{"formula": "one Br atom on free-standing graphene with a V2 defect", "xc": "r²SCAN+rVV10", "remark": "barely checked against measurements", "binding energy at the most stable site (relative to the free atom, positive if bound) [eV]": 1.04, "adsorption energy referenced to ½ Br2, at the deepest site [eV]": 0.11, "deepest-site energy with respect to the adsorbed atom on the undefected layer [eV]": -0.30}
{"formula": "Cu", "sg": "Fm-3m", "case": "pair of substitutional Rh and F atoms on the Cu sublattice, supercell of 108 sites, pair 2.97 Å apart on sites 2.53 Å apart, no host atom adjacent to both", "xc": "RPBE on rescaled r²SCAN geometries", "remark": "the same calculation in r2SCAN missed its lab check on indium's pairs in Cu and Ag", "pair binding energy (positive when binding is favorable) [eV]": -0.144}
{"formula": "Mo", "sg": "Im-3m", "case": "interstitial-substitutional N-S pair (S on the Mo site), supercell: 108 sites, separation: 2.40 Å, shared host neighbors: none, Mo neighbors of N: 5", "xc": "r2SCAN", "remark": "not checked against measurements; the interaction reaches far, so further shells and periodic images may matter", "pair binding energy (positive when binding is favorable) [eV]": 1.082}
{"formula": "Co", "sg": "Fm-3m", "case": "C_i-H_i defect pair, 108-site cell, pair separation 2.54 Å, 2 common host neighbours, C with 6 and H with 6 Co neighbours", "xc": "r2SCAN", "remark": "not checked against measurements; r2SCAN overstates cobalt's moment", "pair binding energy (positive when binding is favorable) [eV]": 0.032}
{"formula": "NiSi", "sg": "Pnma", "case": "defect complex of Ga_Si with off-centre O_Ni, MnP-type, 96-site supercell, pair separation 2.95 Å, lattice-site separation 2.26 Å, no common host neighbors, O coordinated by 3 Si", "xc": "r2SCAN", "remark": "not checked against measurements; may include binding to the vacancy beside O", "pair binding energy (positive when binding is favorable) [eV]": 0.185}
{"formula": "single Se atom on free-standing graphene, divacancy with 4 rim C → O substitutions", "xc": "RPBE-D3(0) on r²SCAN+rVV10 geometries", "remark": "barely checked against measurements", "binding energy at the most stable site (relative to the free atom, positive if bound) [eV]": 1.21}
{"formula": "Ru", "sg": "P63/mmc", "case": "Cu-F pair (Cu on Ru's site and F off-centre on a vacant Ru site), 96-site supercell, 3.19 Å apart, on lattice sites 2.65 Å apart, sharing no host neighbours, F beside 3 Ru", "xc": "PBEsol on rescaled r²SCAN geometries", "remark": "the same calculation in r2SCAN missed its lab check on indium's pairs in Cu and Ag; may include binding to the vacancy beside F", "pair binding energy (positive when binding is favorable) [eV]": 0.261}
{"formula": "lone Pb atom on a substrate-free pristine 1H-MoSe2 single layer", "xc": "r²SCAN+rVV10", "remark": "this method missed its lab check", "binding energy at the most stable site, relative to the free atom (positive = bound) [eV]": 1.05, "penetration transition-state energy vs. free atom [eV]": 4.47, "energy change on moving one Pb atom from the bulk to its most stable site [eV]": 2.05, "ΔETS for passing through the sheet (ref. bulk Pb) [eV]": 7.57}